DFT results

r2SCAN+rVV10 gives the reaction O-H* + VCl4 → O-VCl3* + HCl (first ligand exchange) on α-cristobalite SiO2(101) with 4.9 single Si-OH groups per nm² (in-plane supercell area 1.63 nm²) a Bader charge of the reacting O atom at the transition state of -1.39 e, a Bader charge of the reacting H atom at the transition state of 0.58 e, a Bader charge of the reacting V atom at the transition state of 1.92 e and a Bader charge of the reacting Cl atom at the transition state of -0.65 e.